Simulation summary

* Ag2PbTiF8 (P2/m): DFT-r2SCAN computed minimum direct band gap 2.07 eV, computed band gap with SOC 1.93 eV
* SrGa3Al (I4mm, #107): DFT-r2SCAN volume 21 Å³/atom
* NaBe2GaF8 (C2/m, #12): r²SCAN shifted to the HSE06 gap direct absorption onset at α = 1 μm⁻¹ 8.55 eV, computed optical absorption onset relative to E_g 0.46 eV, direct absorption onset at α = 10 μm⁻¹ 9.81 eV, absorption coefficient at 589 nm from direct transitions 0.00 per μm, ideal solar conversion efficiency of a 0.5 micron thick PV cell without phonon-assisted absorption 0.0 %
* AgAl5Se8 (C2, #5): DFT-r2SCAN dE_g/dP 47.5 meV/GPa, computed hydrostatic deformation potential of the gap (dE_g/dlnV) -1.96 eV, computed hydrostatic deformation potential of the lowest direct gap (dE/d ln V) -1.96 eV, bulk modulus 41.4 GPa
* Ni9ZnAs2 (I4/mmm, #139): DFT-r2SCAN volume 11 Å³/atom
* CaPt2Ga (R-3m, #166): DFT-r2SCAN σ_abs/V for a small spherical nanoparticle in water at λ = 400–700 nm 21 μm²/μm³, σ_abs/V for a small spherical nanoparticle in water at λ = 700–1350 nm 4.8 μm²/μm³
* Ba2MgUO6 (Fm-3m, #225): DFT-r2SCAN bulk modulus 116 GPa
* Nb2O5 (P1, #1): DFT-r2SCAN bulk modulus 157 GPa
* AlNpO3 (R-3c, #167): DFT-r2SCAN n-type DOS effective mass 2.0 mₑ, conduction band effective density of states N_c at room temperature 7e+19 per cm³, splitting between the lowest CB and the next like-spin CB 0.00 eV, hole effective mass 11 mₑ, density-of-states mass m_d* for holes 11 mₑ, hole effective density of states (Nv) at room temperature 9.4e+20 per cm³
* ScTi2TaC4 (I4/mmm): DFT-r2SCAN Im ε_inter at ħω = 3 eV 14, Im ε_inter at ħω = 5 eV 9.8
* Mg2NiCuGa4 (Amm2): DFT-r2SCAN reflectance dip wavelength 600 nm, R_min at the reflectivity dip 57 %
* CuUCl6 (C2/m): r²SCAN+U+rVV10 average Bader volume of Cu 12.1 Å³, average Bader volume of U 17.2 Å³, average Bader volume of Cl 28.5 Å³